First-principles data

Q: What does HSE06 hybrid DFT give for a (0 1 0) slab of valentinite (Sb2O3) (outermost layer O, subsurface Sb, from the bulk band edges)?
A: The EA is 3.27 eV.

Q: What does r2SCAN with HSE06 band edges give for Mg on Si's site in Cu2MgSiS4 [Pmn21]?
A: The unpaired electron count at charge 0 is 0.00, the unpaired electron count at charge -1 is 1 and the unpaired electron count at charge -2 is 0.00.

Q: What does r2SCAN on a learned potential's paths give for V_Mg migration in tetragonal Mg2TiO4 (ion charge: 2, path: the easiest)?
A: The migration barrier E_m is 0.82 eV.

Q: What does DD-RSH-CAM give for a hydrogen interstitial in IrPS [P213, No. 198]?
A: The (+1/-1) level relative to the valence band maximum is 1.73 eV and the (+1/-1) level's depth below the conduction band minimum is 0.79 eV.

Q: What does r2SCAN+rVV10 give for a (0 1 1) slab of SrLaAgTe3 [Cmcm, No. 63] (outermost layer Ag, subsurface Te)?
A: The E_SS − E_V (filled surface states) is 0.48 eV and the mean of the two principal surface stresses (tension positive) is 0.4 N/m.

Q: What does r2SCAN+rVV10 give for a neutral Gd vacancy in GdOBr [P4/nmm] (Gd-rich)?
A: The formation energy without structural relaxation is 14.41 eV and the change in total magnetic moment is 6 Bohr magnetons.

Task: estimate the r2SCAN+U result for Ca/V site exchange in orthorhombic CaVO3 (charge: 0).
Answer: energy required to interchange two atoms on nearby lattice sites 2.97 eV

Q: What does r2SCAN meta-GGA give for a (10-10) slab of Ni [P63/mmc, No. 194] (outermost layer Ni, subsurface 2 Ni)?
A: The Ni surface-atom displacement along the outward normal, referenced to the slab center is -0.14 Å.